orthorhombic Cu3AgO4 in Pmmm, #47
functional: MACE-MPA-0 (machine-learned potential)
shear modulus (VRH average): 21.66 GPa
polycrystalline Young's modulus (Hill): 61.25 GPa
maximum phonon frequency at Γ (simulation cell): 494.5 cm⁻¹
relative energy E_rel (reference: Fmmm ordering): 17.54 meV per atom
Poisson's ratio νH in the Hill approximation: 0.414
polycrystalline P-wave velocity: 4.853 km/s